First-principles data

Compound  Space group  Method  Result  measured
lanthanum magnesium telluride La2Mg2Te5  Pmc2_1, #26  r2SCAN+rVV10  density 5.25 g cm⁻³; energy above the lowest-energy combination of other phases 43 meV atom⁻¹; cohesive energy of the solid 4.20 eV/atom  -
AlF4SSm  P6_3/mmc, #194  r2SCAN+rVV10  density 4.21 g cm⁻³; energy above the lowest-energy combination of other phases 209 meV atom⁻¹  -
zinc gallium arsenide ZnGa2As2  Pm, #6  r2SCAN+rVV10  density 5.63 g cm⁻³; energy above the lowest-energy combination of other phases 28 meV atom⁻¹; cohesive energy of the solid 3.10 eV/atom; DOS(EF) 0.06 per eV per atom  -
NbRuIn2Sn3 intermetallic  Pmm2, #25  r²SCAN  density 7.26 g cm⁻³; energy above the lowest-energy combination of other phases 102 meV atom⁻¹; cohesive energy of the solid 3.97 eV/atom; DOS(EF) 0.28 per eV per atom  -
YCoSn intermetallic  Pnma, #62  r²SCAN  density 7.00 g cm⁻³; energy above the lowest-energy combination of other phases 66 meV atom⁻¹; cohesive energy of the solid 4.54 eV/atom; DOS(EF) 0.53 per eV per atom  -
InSbO3  Pccn  r2SCAN+rVV10  density 6.62 g cm⁻³; energy above the lowest-energy combination of other phases 44 meV atom⁻¹; cohesive energy of the solid 4.43 eV/atom  -
Al4C4Si  Pnma, #62  r²SCAN  density 3.04 g cm⁻³; cohesive energy of the solid 5.70 eV/atom  Al4C4Si (hexagonal, P63mc): density = 3.03 g/cm³
chromium germanide CrGe3  P4_2/mnm, #136  r²SCAN  density 6.63 g cm⁻³; energy above the lowest-energy combination of other phases 235 meV atom⁻¹; cohesive energy of the solid 3.55 eV/atom; DOS(EF) 0.46 per eV per atom  -